DFT results

Formula & Symmetry & Case & Theory & Remark & Result \\
\hline
Ti2In & P63/mmc & - & mTASK & - & average DOS within approximately ±0.2 eV of the Fermi level 0.885 states/eV per atom \\
rhombohedral lanthanum gallium oxide & - & Ga-site Mo (Mo$_{Ga}$), 1 in 8 & PBEsol+DMFT & - & maximum PM-phase persistent d-shell moment 2.654 μ_B; largest instantaneous d-shell magnetic moment 2.851 μ_B \\
AlGa$_{3}$N$_{2}$P$_{2}$ & Amm2, No. 38 & Al-site Hg (Hg$_{Al}$), 1 in 4 & r2SCANh & doubtful: the k-mesh, or the interpolation on it, may be too coarse & total spin magnetic moment of the cell 0.250 μ_B; maximum site-projected spin moment 0.041 μ_B \\
MoTiV$_{2}$O$_{8}$ & Immm, No. 71 & O-site P (P$_{O}$) (next to 1 Mo, 1 Ti and 1 V), 1 in 24 & r²SCAN & - & lattice parameter a 5.948 Å; lattice constant b 6.426 Å; lattice constant c 6.848 Å; mean dopant-site bond length (CN = 3) 2.255 Å; volume change per atom 5.365 % \\